Compound; Symmetry; System; Theory; Remark; Result
CrTaO4; I41md; -; GGA-PBEsol; -; mean atomic volume 11 Å³/atom
WMoSi4; P2; neutral tungsten-on-molybdenum antisite (W_Mo) (site 2 of 3), 36-atom cell, μ_i = μ_i(pure element); GGA-PBE; doubtful: it includes the strain energy of another functional's geometry; energy of formation 0.7 eV
WMoAl10; P312; neutral aluminum vacancy (V_Al) (site 5 of 5), 36-atom cell, μ_i = μ_i(pure element); PET-OMAD-S (machine-learned potential); -; energy of formation 1.4 eV
MgCd3(111) slab; Pm-3m; film 7.7 angstroms in thickness; PBE+D3(BJ); -; work function Φ 3.9 eV
AlSnN2Br; -; thin film exposing the (100) face, thickness t ≈ 7 Å (ordered-cell indices), I substitution at the outermost Br sites; GGA-PBE; -; work function Φ 5.0 eV
GeSb2Se2Te2; -; sheet; GLLB-SC; -; computed band-gap energy 1.1 eV
Al5GaN4P2; P31m; -; GGA-PBEsol; -; "c33 268.7 GPa; c44 64.01 GPa; maximum zone-centre vibrational frequency of the computational cell 722.7 cm^-1; Poisson's ratio ν_H in the Hill approximation 0.274; Vickers hardness (empirical model) 11.19 GPa; aggregate compressional wave velocity V_P 8.459 km s⁻¹"
calcite-type GaBO3; -; germanium at the gallium position (Ge_Ga), sublattice concentration 1/8; GGA-PBEsol; -; substitution energy E_sub 2.7 eV
Y2O3; R-3c; (0001) surface, 10.0 Å film; PBE0@PBE; -; ionisation energy 5.2 eV
CdZnSe2; P-4m2; -; Stillinger-Weber (force field); -; mean atomic volume 25 Å³/atom
zincblende GaSb; F-43m; neutral antimony self-interstitial (Sb_i), 32-atom supercell; GGA-PBE; -; max. displacement of host atoms 2.128 Å
PbMg2S3O12; P63/m; -; SevenNet-l3i5 (machine-learned potential); -; "arithmetic mean of the Voigt and Reuss shear moduli 28.07 GPa; VRH Young's modulus 68.72 GPa; c11 66.90 GPa; c12 9.19 GPa; c13 32.67 GPa; c33 124.1 GPa"